r2SCAN+rVV10 predicts that silver nitrite [C2, No. 5] has an electron effective mass of 2.10 m_0.
r2SCAN+rVV10 predicts that the 121Sb Mössbauer effect in BaAuSb [P6$_3$/mmc, No. 194] has a Sb Mössbauer shift δ (w.r.t. InSb) of 1.03 mm/s, a Mössbauer quadrupole coupling of antimony of 10.99 mm/s, an antimony electric field gradient (V$_{zz}$) of -25.1 ×10²¹ V/m² and an EFG asymmetry parameter η at the Sb site of 0.00.
r²SCAN gives UCoSn [P$\bar{6}$2m, No. 189] (remark: metallic, and in good metals electrons carry most of the heat) a Pugh ratio (K/G) of 1.90, a longitudinal wave speed c$_L$ of 3.97 km s⁻¹, a shear-wave speed c$_s$ of 2.21 km s⁻¹, a Debye-averaged speed of sound of 2.46 km s⁻¹, a Debye temp. of 271 K and a minimum phonon thermal conductivity of 0.64 W/m-K. Measurements on it find a Debye temperature of 194 K (Fe2P type).
r2SCAN+U gives LiMnAlO$_4$ [Imma, No. 74] an average Li Bader charge of 0.90 e, an average Mn Bader charge of 2.00 e, an average Al Bader charge of 2.58 e and an average O Bader charge of -1.37 e.